Simulation summary

ordered Cd0.75Zn0.25Te (Cm, #8) (+3% biaxial strain in the (001) plane, other dimensions held) was studied in DFT (r2SCAN), where its electron effective mass m* equals 0.09 m_e.

Within rev-vdW-DF2, alpha-PbO (+0.75% biaxial strain in the (001) plane) is found to have an electron effective mass m* of 0.32 m_e.

Within DFT (r2SCAN), ordered Sn0.3Si0.7 (R3m, #160) (remark: doubtful) is found to have an electron effective mass m* of 0.26 m_e.

Within DFT (PBE), Pb2ZrTiO6 (Pmm2, #25) (remark: doubtful) is found to have an electron effective mass m* of 1.05 m_e.

Within LAK, Mg4S2SeTe (Imma) (Imma order with 62% unlike pairs) is found to have an electron effective mass m* of 0.29 m_e.

LaYAlGaO6 (R3, #146) was studied in DFT (r2SCAN), where its electron effective mass m* equals 0.64 m_e.

Tl3I2Br (P-6m2, #187) was studied in GLLB-SC, where its electron effective mass m* equals 0.31 m_e.

Within mBJ, alpha-NaH2N (+4.5% uniaxial strain along [001], other dimensions held) is found to have an electron effective mass m* of 0.63 m_e.

orthorhombic LaGaO3 (Pnma, #62) was studied in DFT (PBE), where its electron effective mass m* equals 0.50 m_e.

Ge2N2O (Imm2, #44) was studied in DFT (PBE), where its electron effective mass m* equals 0.33 m_e.

Within DFT (PBEsol), Cd3ZnS3Se (Pm, #6) (+2.25% uniaxial strain along [010], other dimensions held) is found to have an electron effective mass m* of 0.11 m_e.

Pb3ZrSn2O9 (Cmmm, #65) was studied in DFT (LDA) (remark: doubtful), where its electron effective mass m* equals 0.31 m_e.

ScTaO4 (Cmmm, #65) was studied in DFT (PBEsol) (remark: doubtful), where its electron effective mass m* equals 0.90 m_e.

BaSnTi2O7 (Imma, #74) was studied in DFT (LDA), where its electron effective mass m* equals 0.43 m_e.

Within DFT (LDA), InGa3Al2N6 (Cm, #8) is found to have an electron effective mass m* of 0.20 m_e.

Within DFT (LDA), SnO2 (P3121, #152) is found to have an electron effective mass m* of 0.22 m_e. When SnO2 (P42/mnm) is measured, the electron mass is 0.3 m_e (density-of-states).

Within DFT (r2SCAN), S (P3221) (remark: doubtful: it relaxed to a cell whose proportions differ from the given one's by over 8%) is found to have an electron effective mass m* of 1.51 m_e.

Within DFT (r2SCAN), YAlN2 (P-6m2, #187) is found to have an electron effective mass m* of 0.17 m_e.

Within DFT (r2SCAN), Pb3HfZr2O9 (Cmmm, #65) (remark: doubtful) is found to have an electron effective mass m* of 0.29 m_e.

Na2PtI6 (Fm-3m, #225) was studied in rSCAN, where its electron effective mass m* equals 0.32 m_e.

Suzuki phase Na6MnCl8 (+3% uniaxial strain along [110]) was studied in DFT (PBEsol) (remark: doubtful), where its electron effective mass m* equals 6.83 m_e.

Within DFT (PBEsol), ordered AlAs0.5Sb0.5 (R3m, #160) is found to have an electron effective mass m* of 0.11 m_e.

SrHfO2 (R3m, #160) was studied in DFT (PBE) (remark: doubtful), where its electron effective mass m* equals 0.91 m_e.

Within rev-vdW-DF2, Ge4S2SeTe (Pm) (remark: doubtful: the gap is so narrow that the bands may be inverted) is found to have an electron effective mass m* of 0.15 m_e.

InGa2P3 (I-4m2, #119) was studied in rev-vdW-DF2, where its electron effective mass m* equals 0.07 m_e.

Within MS2, ScGaAlN3 (I4mm, #107) (-3% biaxial strain in the (001) plane, other dimensions held) (remark: doubtful) is found to have an electron effective mass m* of 0.27 m_e.

Within DFT (r2SCAN), AlInO3 (R-3, #148) is found to have an electron effective mass m* of 0.30 m_e.

Ge2ZrTiO6 (P4mm, #99) was studied in LAK, where its electron effective mass m* equals 0.42 m_e.

Within DFT (PBE), Cs2CuAlCl6 (Fm-3m, #225) is found to have an electron effective mass m* of 0.30 m_e.

ordered Sn0.5Si0.5O2 (F-43m, #216) was studied in PW91, where its electron effective mass m* equals 0.49 m_e.

Within rVV10, PbAs2S2Te2 (R-3m, #166) is found to have an electron effective mass m* of 0.10 m_e.

Within rev-vdW-DF2, BaSn3O4 (Cm, #8) is found to have an electron effective mass m* of 0.50 m_e.